- a-HfO2 slab with 6.7 surface OH per nm², reaction MoO2Cl2 → MoO2Cl* + Cl* at a full inhibitor layer of 3-hexyne (bound by hexyne + H* → C6H11*; 2.5 per nm²), less one molecule per cell,, 1.19 nm² cell: rev-vdW-DF2//r²SCAN+rVV10 (remark: not checked against measurements; in the adsorbed product the ligand only bridges to the surface; one patch of a glass that a learned potential made) ΔEr for forming the adsorbed products from the non-interacting reactants -1.33 eV